formula, symmetry, theory, V/N [Å^3/atom]
Pt2Cu, "C2/m, #12", r2SCAN+rVV10, 14